Simulation summary

Within r2SCAN+D3(BJ), Nb₃WS₈ (No. 12) is found to have a mean distance from Nb to its 6 nearest neighbours of 2.467 Å and a mean distance from W to its 6 nearest neighbours of 2.429 Å.
Ta₄ZrNbC₂N₄ (No. 8) was studied in r²SCAN, where its mean distance from Nb to its 6 nearest neighbours equals 2.219 Å and its mean distance from Zr to its 6 nearest neighbours equals 2.253 Å.
Ga₂TaNbO₈ (No. 8) was studied in r²SCAN, where its mean distance from Nb to its 6 nearest neighbours equals 2.018 Å and its mean distance from Ta to its 6 nearest neighbours equals 2.010 Å.
PbTaNbO6 (Cm) was studied in r²SCAN, where its mean distance from Nb to its 6 nearest neighbours equals 2.030 Å and its mean distance from Ta to its 6 nearest neighbours equals 2.013 Å.
Within r²SCAN, Nb₄AsP₃ (No. 8) is found to have a mean distance from Nb to its 6 nearest neighbours of 2.565 Å.
Within r²SCAN, Lu₂TaNbSe₈ (No. 5) is found to have a mean distance from Nb to its 6 nearest neighbours of 2.601 Å and a mean distance from Ta to its 6 nearest neighbours of 2.586 Å.
Within r²SCAN, Ta₅NbN₁₀ (No. 38) is found to have a mean distance from Nb to its 6 nearest neighbours of 2.086 Å.